First-principles data

HSE predicts that a (001)-oriented slab of CrP$_{4}$ (about 11 Å thick) (remark: doubtful) has a magnetization M of 0.17 μB/atom.
HSE predicts that a (010)-oriented slab of Ni$_{5}$Si (about 11 Å thick, with Co for the outermost Ni) has a magnetization M of 0.86 μB/atom.
SOGGA predicts that Mo3MnGa2C2 in P3m1 has a magnetization M of 0.23 μB/atom.
GGA-PBEsol gives DyTaO4 in P2/c (remark: not the ground state) a magnetization M of 0.83 μB/atom.
r²SCAN gives a (0001) film of Fe2Al (about 10 Å thick ({111} on the underlying cubic axes), with Cr for the outermost Fe) a magnetization M of 1.81 μB/atom.
HISS predicts that a (0 1 0) slab of Fe$_{2}$Pt$_{2}$Pd$_{5}$ in C2/m (3.8 Å film) (remark: doubtful: the cells may be in different spin or electronic states, so their differences needn't come from the stated change) has a magnetization M of 1.01 μB/atom.
GGA-PBEsol gives a (110) film of Pd8In (about 12 Å thick ({100} on the underlying cubic axes), with Ni for the outermost Pd) a magnetization M of 0.27 μB/atom.
optB86b-vdW gives AgMn$_{2}$AsTe$_{4}$ in I$\bar{4}$2m (remark: not the ground state) a magnetization M of 1.21 μB/atom.
HISS gives NbFeIrAl in F$\bar{4}$3m (remark: doubtful: the run may have ended in a false, metastable or unconverged electronic or spin state) a magnetization M of 0.25 μB/atom.
HSE gives the (100) surface of Hf2CrSi2 in P4/mbm (9.6 Å film) a magnetization M of 0.59 μB/atom.
GGA-PBEsol gives a (0001) slab of Mn$_{3}$Ga$_{4}$ in R$\bar{3}$m (6.5 Å film) a magnetization M of 1.10 μB/atom.
optB88-vdW gives a (11$\bar{2}$0)-oriented slab of PtPdNi$_{2}$ (about 8 Å thick) a magnetization M of 0.55 μB/atom.
PBEsol+SOC predicts that a (0 0 1) slab of PuB$_{12}$ in Fm$\bar{3}$m (11.1 Å film) has a magnetization M of 0.33 μB/atom.
GGA-PBEsol predicts that the (101) surface of BaMn2Bi2 in I4/mmm (8.6 Å film) (remark: not the ground state) has a magnetization M of 1.50 μB/atom.
MS1 predicts that a (0001) film of Rh2Pd3 (about 11 Å thick ({111} on the underlying cubic axes), with Co for the outermost Rh) (remark: doubtful: the cell isn't fully relaxed) has a magnetization M of 1.02 μB/atom.
GGA-PBEsol gives a (0 1 0) slab of HoH$_{2}$O$_{2}$Cl in P2$_{1}$/m (5.4 Å film) a magnetization M of 0.67 μB/atom.
PBEsol+SOC predicts that LiFe3C in Pm-3m has a magnetization M of 1.00 μB/atom.
DFT-LDA gives a (100) film of Y2Mo2Ge2C (about 9 Å thick (on the ordered crystal's own axes), with Cr for the outermost Mo) a magnetization M of 0.42 μB/atom.
HSE12s gives CoPt$_{2}$Rh$_{12}$ in I4/m a magnetization M of 1.36 μB/atom.
GGA-PBEsol gives Co3PdNi3 in I4mm a magnetization M of 1.03 μB/atom.
r²SCAN predicts that Rb2LiDyBr6 in P4/mmm has a magnetization M of 0.50 μB/atom.
GGA-PBEsol predicts that LaRuCo$_{2}$ in R3m has a magnetization M of 0.56 μB/atom.
GGA-PBEsol predicts that Ba$_{3}$SrNi$_{2}$O$_{8}$ in Amm2 has a magnetization M of 0.08 μB/atom.
GGA-PBEsol gives a (1 0 0) slab of La$_{2}$FeAlO$_{6}$ in I4/m (10.8 Å film) (remark: not the ground state) a magnetization M of 0.50 μB/atom.